ZrO2:Gd (Pca2₁, 6.25% cation-site substitution, 1.56% of O sites vacant for charge balance) ((001) film, -3% biaxial strain, Zr30Gd2O63 SQS cell, homogeneous polarization switching via Pbcm with O crossing the cation planes) was studied in DFT-PBEsol (remark: not checked against measurements), where its switching barrier equals 111.4 meV per formula unit, its energy of the reversed state relative to the start, with the dopants left in place equals 17.3 meV per formula unit and its spontaneous polarization (half the charge switched along c) equals 69.6 μC/cm².

Within DFT (LDA), polar orthorhombic (Pca21) ZrO2 ((111) film at -3% biaxial strain, uniform polarization reversal with the polar and spacer layers swapping roles) (remark: not checked against measurements) is found to have a switching barrier of 21.8 meV per formula unit and a spontaneous polarization (half the charge switched along c) of 62.5 μC/cm².

Within DFT (r2SCAN), wurtzite GaN with Lu on 16.7% of the cation sites ((0001) film at -3% biaxial strain, one quasi-random Ga40Lu8N48 cell, lowest unconstrained path found for polarization reversal in 48 formula units) (remark: not checked against measurements) is found to have a switching barrier of 105.0 meV per formula unit.

Within DFT (LDA), polar orthorhombic (Pca21) ZrO2 with Ga on 12.5% of the cation sites and F on 6.25% of the anion sites (stress-free, one quasi-random Zr28Ga4O60F4 cell, lowest unconstrained path found for polarization reversal in 32 formula units) (remark: not checked against measurements; its saddle is one of uniform reversal) is found to have a switching barrier of 39.6 meV per formula unit.

polar orthorhombic (Pca21) HfO2 with Ce on 6.25% of the cation sites ((111) film, in-plane biaxial strain -2%, a single quasi-random Hf30Ce2O64 configuration, best (lowest) unconstrained path found for reversing P in 32 f.u.) was studied in HSE06 on r²SCAN+rVV10 geometries (remark: not checked against measurements), where its switching barrier equals 34.8 meV per formula unit.

ZrO2:Ca (Pca2₁, 3.12% cation-site substitution, 1.56% of O sites vacant for charge balance) ((001) film, in-plane biaxial strain +1%, a single quasi-random Zr31CaO63 configuration, best (lowest) unconstrained path found for reversing P in 32 f.u.) was studied in HSE06 on r²SCAN+rVV10 geometries (remark: not checked against measurements), where its switching barrier equals 10.5 meV per formula unit.

w-ZnO ((0001) epitaxial film, -1% biaxial strain, polarization reversal of 48 formula units along the lowest path found without constraints) was studied in DFT-PBEsol (remark: not checked against measurements), where its switching barrier equals 65.9 meV per formula unit.

GaN (wurtzite), B content 4.17% of cation sites ((0001) film, in-plane biaxial strain -1%, a single quasi-random Ga46B2N48 configuration, best (lowest) unconstrained path found for reversing P in 48 f.u.) was studied in r²SCAN+rVV10 (remark: not checked against measurements), where its switching barrier equals 121.1 meV per formula unit.